Simulation summary

At the HSE06 level, MnAl7Nb8O31F [No. 8] shows a calculated energy band gap of 2.15 eV. According to HSE06, GeSi2O6 [C2/c] has a calculated energy band gap of 5.78 eV. At the DD-r2SCANH with spin-orbit coupling level, Zr5Ti7O24 [Pc] shows a calculated energy band gap of 5.17 eV. At the r2SCAN level, Hf3Pb2N2 [No. 194] shows a calculated energy band gap of 0.00 eV.